Calculated properties

## hexagonal-diamond Ge (P63/mmc)
HSE06 hybrid DFT results
calculated energy band gap: 0.39 eV

## NbP (P-6m2), -0.75% biaxial strain in the (10-10) plane
PET-OMAD-S (machine-learned potential) results
lowest zone-center optical phonon frequency (negative if imaginary): 367.9 1/cm

## ordered HfS1.5Se0.5, nanosheet
DFT (PBE) results
hole effective mass (harmonic mean over directions): 0.226 m_0

## NbW3Se8 (Imm2), -1.5% uniaxial strain along [001]
PBE+D3(BJ) results
cell length a: 3.328 Å
cell length b: 25.37 Å
cell parameter along the c axis: 5.659 Å
density: 8.870 g cm⁻³
average nearest-neighbor distance ⟨dNN⟩: 2.534 Å
distance from tungsten to the closest atom in its first coordination shell: 2.523 Å

## Sc2In3GaN6 (P4mm), +2.4% uniaxial strain along [001]
DFT (PBE) results
strain energy per atom: 3.516 meV/atom
axial stress under uniaxial loading (tensile positive): 3.687 GPa

## Cr (Im-3m)
AM05 results
c44: 115.3 GPa
expt.: C44 = 99 GPa (bcc, 298 K)

## CoCu3 (C2/m)
PET-OMat-S (machine-learned potential) results
B0: 155 GPa

## In3Ga2AlAs6 (P3m1)
DFT (PBEsol) results
atomic volume: 25.5 Å3/atom